Computed values

Calculations on Al1 B5 N4 P2 (R3) with DFT-PBEsol yield a CBM effective mass of 0.79 m_e.
With DFT-r2SCAN, we obtain for Mg3 N4 W1 (C2/m) ((001) in-plane biaxial strain of +1%) a CBM effective mass of 1.29 m_e.
Calculations on rubidium azide (RbN₃) (R3̄m) with DFT-PBEsol yield a CBM effective mass of 0.97 m_e.
With LAK, we obtain for Al4 B1 Sb5 (I4̄m2) a CBM effective mass of 0.16 m_e.
With DFT-r2SCAN, we obtain for RbCaH3 (Pm-3m) (+2.4% biaxial strain in the (001) plane, other dimensions held) (remark: doubtful) a CBM effective mass of 0.52 m_e.
Calculations on Zr2TiSn2Se10 (P3m1) with r2SCAN+D3(BJ) yield a CBM effective mass of 0.84 m_e.
Calculations on Mo1 O6 Pb3 (C2/m) ((001) in-plane biaxial strain of -1%) with WC yield a CBM effective mass of 0.64 m_e.
Calculations on Pb8 S1 Se7 (P6̄m2) with DFT-r2SCAN yield a CBM effective mass of 0.25 m_e.
Calculations on F4 H1 Li5 (R3̄m) ((0001) in-plane biaxial strain of +3%) with DFT-PBEsol yield a CBM effective mass of 0.75 m_e.
Calculations on C10F4N4S4 (P21/c) with rVV10 yield a CBM effective mass of 4.10 m_e.
Calculations on Cl5 Rb1 Zn2 (C2) with DFT-r2SCAN yield a CBM effective mass of 0.46 m_e.
With DFT-r2SCAN, we obtain for I5 Li1 Na4 (R3̄m) ((112̄0) in-plane biaxial strain of -2%) a CBM effective mass of 0.29 m_e.
Calculations on C2 O6 P2 S2 (C2/c) (at 6 GPa) with r2SCAN+D4+SOC yield a CBM effective mass of 1.14 m_e.
With mBEEF, we obtain for wurtzite cadmium(II) sulfide (P6₃mc) (+1% uniaxial deformation along [11̄00]) a CBM effective mass of 0.18 m_e. When unstrained CdS (P63mc) is measured, the electron mass is 0.2 m_e (0 K).
Calculations on 21H-SiC (P3m1) (+2% biaxial strain in the (0001) plane) with PBEsol+D3(BJ) yield a CBM effective mass of 0.45 m_e. Experiment gives unstrained SiC (α, P63mc) an electron mass of 0.6 m_e (averaged effective mass).
With DFT (LDA), we obtain for AgLi2PSe4 (I-42m) (remark: doubtful) a CBM effective mass of 0.41 m_e.